DFT results

HSE06@PBE run on SrAlGeH [P3m1], (11-20) surface, 8.5 Å film finished: CBM depth below vacuum = 3.20 eV
GGA-PBEsol run on ordered Ge₀.₅Si₀.₅CrSe₃, two-dimensional crystal finished: CBM depth below vacuum = 4.81 eV
GGA-PBEsol run on AuBiO₃ [Ama2, No. 40], (010) facet, slab thickness = 13.2 Å finished: CBM depth below vacuum = 4.62 eV
GGA-PBE run on Al₂GaN₃, (010)-cut slab, t_film ≈ 14 Å, surface ∥ parent {110}_cubic finished: CBM depth below vacuum = 3.26 eV
revTPSS run on ordered W₀.₅Mo₀.₅Te₂ [Cm, No. 8], two-dimensional crystal, thickness of 2 layers (remark: doubtful) finished: CBM depth below vacuum = 3.86 eV
HSE run on ZnHgMgTe₃ [P3m1, No. 156], (112̄0) facet, slab thickness = 9.0 Å finished: CBM depth below vacuum = 3.57 eV
HSEsol run on SnSSe [P3m1, No. 156], two-dimensional crystal, thickness of 5 layers (remark: doubtful) finished: CBM depth below vacuum = 5.53 eV
PBE+D3(BJ) run on Sb2SeTe2 [Pm], sheet, 1 layer (remark: doubtful) finished: CBM depth below vacuum = 4.41 eV
GGA-PBEsol run on ordered Mg₀.₈Zn₀.₂O [C2/m, No. 12], (100) facet, slab thickness = 4.3 Å finished: CBM depth below vacuum = 3.84 eV
PBE+D3(BJ) run on β-germanium(IV) nitride, (0001) facet, slab thickness = 6.2 Å finished: CBM depth below vacuum = 5.06 eV
DFT-LDA run on lithium hafnate [C2/m, No. 12], (100) facet, slab thickness = 14.0 Å finished: CBM depth below vacuum = 2.12 eV
GGA-PBEsol run on BiSb3Se4Te2, sheet finished: CBM depth below vacuum = 4.73 eV
PBE+rVV10L run on hexagonal gallium(II) sulfide, two-dimensional crystal, thickness of 2 layers finished: CBM depth below vacuum = 3.93 eV
GGA-PBEsol run on cadmoselite (cadmium selenide), (112̄0) facet, slab thickness = 8.6 Å finished: CBM depth below vacuum = 4.28 eV; vs measured: CdSe (hexagonal, P63mc): electron affinity = 4.95 eV
DFT-LDA run on GaRbF₄ [I4̄m2, No. 119], (100) facet, slab thickness = 14.8 Å finished: CBM depth below vacuum = 4.19 eV
vdW-DF run on InGa2P2As [Cm], (010) surface, 6.0 Å film finished: CBM depth below vacuum = 4.64 eV